{"formula": "gas-phase dissociative electron attachment e⁻ + Ta(CH2SiMe3)Cl4 → Ta(CH2SiMe3)Cl3 + Cl⁻", "xc": "ωB97M-V//ωB97X-D3(BJ)", "remark": "not checked against measurements", "thermodynamic threshold (T = 0 K) [eV]": 0.25}